{"formula": "Sn₅C₄O", "sg": "Immm, no. 71", "xc": "r²SCAN", "first-shell C bond distance (max.) [Å]": 2.515}
{"formula": "C₁₂H₇NO₃", "sg": "P1̄, no. 2", "case": "under an applied pressure of 2 GPa", "xc": "HSE06+D3", "first-shell C bond distance (max.) [Å]": 1.441, "relative volume change [%]": -10.89}